First-principles data

An N atom (bonded to 2 C, and to Si of the surface) of intact adsorbed imidazole on dried non-crystalline SiO₂ with strained, surface-exposed Si and free OH at an areal density of 1.4 nm⁻² (coverage 0.69 per nm²) was studied in r2SCAN ΔSCF on r2SCAN+rVV10 geometries (remark: its lab check passed, but had no case like this; one small patch, and a learned potential made the glass; the surface is metastable, as it has a lower form), where its N 1s XPS peak position on a binding-energy scale zeroed at the adsorbate-free surface's vacuum level and calibrated with one measured line equals 407.02 eV.

Within HSE06 ΔSCF on r2SCAN geometries, reduced-density amorphous InGaZnO₄ (ρ = 5.53 g cm⁻³) (defect-free, quenched sample 6) (remark: such values missed their lab check; a learned potential made the glass) is found to have a change in the site-averaged binding-energy spacing ΔEB(O 1s − In 3d) on going from crystalline In₂O₃ to the sample of 0.20 eV, a shift of the average ΔBE (O 1s − Ga 2p) from its value in crystalline β-Ga₂O₃ of -0.20 eV and a change in the site-averaged binding-energy spacing ΔEB(O 1s − Zn 2p) on going from crystalline ZnO to the sample of -0.10 eV.